According to HSE06+D3(BJ), Sn_Bi (site 1 of 3) in monoclinic Bi3SbSe3Te3 (Cm) (site fraction 1/12) has a calculated energy gap between occupied and unoccupied states of 0.000 eV.